We ran Hartree-Fock on monoclinic Cd$_2$Hg$_2$Se$_3$S in Pm, monoclinic (in the unit cell of Mg$_2$Hg$_2$Se$_3$S) and found that its energy at which optical absorption first reaches 10 per micrometre is 7.144 eV, its reflectivity R(λ = 589 nm) is 10.97 %, its real refractive index (589 nm) is 1.991, its k at 589 nm is 0.000, its real refractive index (193 nm) is 2.359 and its k at 193 nm is 0.000.
We ran PBEsol on tetragonal AlIrLi$_2$ in I4/mmm, tetragonal and found that its atomic volume is 13.7 Å³ per atom.
When orthorhombic PbZrO$_3$ (lead zirconate) in Amm2, orthorhombic is calculated with HSE06, the longest Zr bond length in the first coordination shell is 2.217 Å.
We ran MACE-MPA-0 (machine-learned potential) on tetragonal SrO$_2$ (strontium peroxide) in I4/mmm, tetragonal (uniaxial [100] strain of +1%) and found that its strain energy is 0.593 meV/atom and its applied uniaxial stress (σ > 0 for tension) is 1.317 GPa.
When triclinic MgGaAlS$_3$Se in P1, triclinic is calculated with HSE06, the calculated energy band gap is 3.80 eV.
When tetragonal VHfTaO$_6$ in P4$_2$nm, tetragonal is calculated with LAK (remark: doubtful: it includes the strain energy of another functional's geometry), the ΔE$_f$ is -3.37 eV per atom.
We ran PBEsol on ilmenite-type magnesium metastannate and found that its ΔE$_f$ is -2.20 eV per atom.
When Ga6P2AsSb3 in P3m1 is calculated with rMGGAC, the calculated lowest direct bandgap is 0.329 eV.